{"formula": "hexagonal FeNi6Pt", "sg": "No. 187", "xc": "DFT (r2SCAN)", "μ_Fe [μB]": 3.25, "μ_Pt [μB]": 0.38}
{"formula": "PdCu5Zn2", "sg": "Pbam", "xc": "DFT (r2SCAN)", "free-carrier plasma energy without interband screening [eV]": 6.33, "minimum unscreened ħω_p over polarizations [eV]": 5.88, "lowest plasmon energy [eV]": 10.27, "plasmonic figure of merit −ε′/ε″ at 633 nm": 1.3, "solar energy absorption of an opaque layer [%]": 23, "light transmittance τv of a 10 nm layer [%]": 36}
{"formula": "BaIr2GeAs", "sg": "I4mm", "xc": "DFT (r2SCAN)", "intensity reflection coefficient at 450 nm [%]": 39, "intensity reflection coefficient at 550 nm [%]": 44, "intensity reflection coefficient at 633 nm [%]": 51, "intensity reflection coefficient at 650 nm [%]": 51}
{"formula": "spinel Yb2MnSe4", "xc": "r²SCAN+rVV10", "μ_Mn [μB]": 4.22}
{"formula": "monoclinic C11H15ClN4", "sg": "No. 4", "xc": "r²SCAN+rVV10", "electron band mass [mₑ]": 4.60}
{"formula": "tetragonal Ag2CdO4", "sg": "No. 141", "xc": "DFT (r2SCAN)", "⟨q_Bader⟩(Ag) [e]": 1.21, "⟨q_Bader⟩(Cd) [e]": 1.32, "⟨q_Bader⟩(O) [e]": -0.93}
{"formula": "YMnCrO6", "sg": "P-31c", "xc": "hybrid DFT (HSE06)", "max abs(m) in Mn atomic spheres [μB]": 2.59, "max abs(m) in Cr atomic spheres [μB]": 1.04}
{"formula": "tetragonal SrMgZrPt2", "sg": "No. 119", "xc": "DFT (r2SCAN)", "heat of formation [eV per atom]": -0.88}